First-principles data

Formula, Space group, System, Theory, N(EF) [states/(eV atom)]
ZrSi2, Cmcm, "free-standing 1.91 nm thick (110) film, 32 atomic layers, both faces Si-terminated and cut 0.37 Å above the next Si layer", r2SCAN, 0.227